First-principles data

HSE12 run on Mg4NiZn (space group Fmmm), Au substituting for Mg (site 2 of 2), 1 in 16 finished: DOS near E_F (about ±0.4 eV) = 0.306 states/eV per atom
DFT (r2SCAN) run on cubic IrSr2 (110) surface (space group Fm-3m), 12.6 Å thick finished: avg. NN distance r_NN = 3.050 Å, vertical distance between the film's topmost and bottommost nuclei = 10.28 Å, shortest interatomic distance = 2.964 Å
DFT-PBEsol run on TiCo2P2 (space group P-3m1), (11-20) surface, 3.6 Å film finished: surface energy per unit area = 2.09 J/m2
DFT (r2SCAN) run on orthorhombic AsCa2CdSb (100) surface (space group Cmc2_1), 8.8 Å thick finished: EA = 2.86 eV
DFT (LDA) run on orthorhombic SSeW (space group Pnnm), V_W⁰ defect, pure-element reservoirs, 24-atom supercell (remark: doubtful: it includes the strain energy of another functional's geometry) finished: defect formation energy = 5.13 eV
optB88-vdW run on monoclinic C10CrTi8W (space group C2/m), Cr_Ti⁰ defect (site 3 of 4), simulation box of 40 atoms finished: DOS near E_F (about ±0.4 eV) = 0.330 states/eV per atom, spin polarization near E_F = 18.82 %, total spin moment per cell = 4.652 μ_B, maximum site-projected spin moment = 1.753 μ_B
DFT (r2SCAN) run on BaZnSe2 (space group P42/m) finished: mean atomic volume = 35.6 Å3/atom
hybrid DFT (HSE06) run on Hf2MoPtSi2 (space group Pmn21), Zr substituting for Hf (9-fold site), 1 in 8 finished: DOS near E_F (about ±0.4 eV) = 0.373 states/eV per atom
DFT-PBEsol run on tetragonal Mg3Si2 (space group P4/mbm), Mg_i⁰ defect, Si-rich case, periodic cell with 40 atoms (remark: doubtful) finished: defect formation energy = 1.61 eV
rMS-RPBEl run on Al3CuRu2, (010)-cut slab, t_film ≈ 12 Å, surface ∥ parent {110}_cubic, outermost Ru → W finished: DOS near E_F (about ±0.2 eV) = 0.421 states/eV per atom
DFT-PBEsol run on orthorhombic Al2NiY (100) surface (space group Cmmm), 6.2 Å thick finished: surface energy per unit area = 1.62 J/m2
SCAN run on orthorhombic GaInSSe (space group Pmn2_1) finished: m_h* (harmonic average over directions) = 0.434 m_0
vdW-DF2 run on BeZnGe2N4 (space group Ama2) finished: electron effective mass m* = 0.23 m_0
r2SCAN+SOC run on A15 AuNb3, La_Nb defect, doped with 8.33% lanthanum finished: DOS near E_F (about ±0.4 eV) = 0.962 states/eV per atom
rev-vdW-DF2 run on PtS2 (space group Pbca), sheet, 1 layer finished: ionization potential = 5.89 eV
rVV10 run on rhombohedral At2Cd (space group R-3m), two-dimensional crystal, N = 2 layers finished: electron effective mass m* = 0.15 m_0